Calculated properties

crystal	case	functional	remark	result
gas-phase dissociative ionization e⁻ + Hf(OMe)4(CO) → Hf(OMe)3(CO)⁺ + OCH3 + 2 e⁻	-	ωB97M-V//ωB97X-D3(BJ)	not checked against measurements	thermochemical threshold E$_{th}$(0 K) 10.02 eV
B$_{2}$H$_{6}$ on a distorted clean cubic TaN(100) surface	coverage 0.65 × 10¹⁴ cm⁻², molecular state	vdW-DF2	the same calculation in r2SCAN+rVV10 missed its lab check; the thin slab distorts; the surface is metastable, as it has a lower form; at best metastable, as a reacted form is lower in r2SCAN+rVV10	energy of adsorption, negative when adsorption is favorable -0.35 eV
W_4 on clean β-Si$_{3}$N$_{4}$(0001)	lowest-energy geometry found, no chemical reaction with the support	DFT (PBEsol)	the same calculation in r2SCAN+rVV10 missed its lab check; rests on an intact structure that is metastable against reacting with the surface; the surface is metastable, as it has a lower form	energy to split into supported clusters of 2 and 2 atoms -0.92 eV
aqueous-phase acidic hydrolysis of the silicon–nitrogen bond by H$_{3}$O⁺ in silicon nitride modeled as the Si(OH)$_{3}$-NH$_{2}$ cluster	6 added explicit waters, c(etchant) = 1 mol/L, along the associative path	r²SCAN-D4/SMD//B3LYP-D4	this method missed its lab check; in ωB97M-V/SMD it lies below a neighboring minimum, so is no barrier from that side	free energy of the hydrogen-transfer transition state TS2 with respect to the isolated reactants at 25 °C -23.4 kJ/mol
adsorbate-free Cu(111)	surface Cu atom (bonded to 9 Cu, and to B of the adsorbate; level with the adsorbate-free surface's top heavy atom; one of 2 alike) beside intact adsorbed BCl2, 1.14 nm⁻² coverage	r²SCAN ΔSCF on r²SCAN+rVV10 geometries	its lab check passed, but had no case like this	binding energy E$_{b}$ of the copper 2p3/2 level with respect to the Fermi energy after calibration to one experimental line 933.02 eV; Cu 2p3/2 relative binding energy (substrate line set to zero) 0.22 eV; initial-state component of the Cu 2p3/2 binding energy shift with respect to the substrate line 0.32 eV; final-state contribution to the Cu 2p3/2 core-level shift relative to the substrate peak -0.10 eV
CuI(110)	reaction Cu* + I* → Cu vacancy + CuI(g) at a top Cu atom (originally bonded to 3 I), 1.52 nm² cell	ωB97M-V//r²SCAN+rVV10	not checked against measurements; includes a rearrangement of the surface; the vacancy's form may be peculiar to r2SCAN+rVV10	desorption energy of the volatile etch product 3.94 eV
amorphous Al$_{2}$O$_{3}$ surface bearing 7.2 OH groups per nm²	reaction C4H11O3Si* + H* → C4H10 + H2O3Si* at a full inhibitor layer of butyltrihydroxysilane (bound by Si(nBu)(OH)3 + OH* → SiC4H11O3* + H2O; 3.6 per nm²), lateral cell area: 1.11 nm²	transition-state theory on r²SCAN+rVV10	this method missed its lab check on layers' densities and losses; one patch of a glass that a learned potential made; the slab has a lower form	E$_{a}$,des of the gaseous product at 250 °C (Arrhenius) 0.27 eV; log10(ν$_{des}$ / s⁻¹) of the gaseous product at 250 °C 15.4; common logarithm of k$_{des}$ in s⁻¹ for the volatile product at 250 °C 12.8
gaseous RuCp	name: (cyclopentadienyl)ruthenium	B2GP-PLYP-D3(BJ)//ωB97X-D3(BJ)	not checked against measurements	adiabatic ionization energy 5.60 eV; vertical electron affinity 0.48 eV